| Compound | Space group | System | Method | Result |
|---|---|---|---|---|
| Ni6Al5Si | Cmmm | - | r2SCAN+rVV10 | mean density of states in a window of roughly ±0.4 eV centred on EF 0.375 states/eV per atom |
| Ni2TiLaGe2 | P-3m1 | - | WC | mean density of states in a window of roughly ±0.2 eV centred on EF 0.653 states/eV per atom |
| In2Rh4HfSi | P4/mmm | biaxially strained by +1% in the (001) plane | r2SCAN | cell parameter a 4.320 Å; unit cell dimension c 6.748 Å; density 11.18 g cm⁻³; average nearest-neighbor distance ⟨dNN⟩ 2.702 Å; d_min(Hf–first shell) 2.825 Å; d_max from Hf to its first coordination shell 3.055 Å |
| TiZrO4 | P-421m | +1% uniaxial deformation along [001] | PBEsol | cell volume per atom 11.6 Å3/atom |